Computed values

ωB97M-V//PBE0-D3(BJ) run on gas-phase reaction TaCl3(OH)2 → TaCl3(OH) + OH (remark: not checked against measurements) finished: bond strength as the dissociation enthalpy at T = 298 K = 428.9 kJ/mol, G(products) − G(reactants) at 298 K and 1 bar = 379 kJ/mol, G(products) − G(reactants) at 500 K and 1 bar = 346 kJ/mol, G(products) − G(reactants) at 700 K and 1 bar = 313 kJ/mol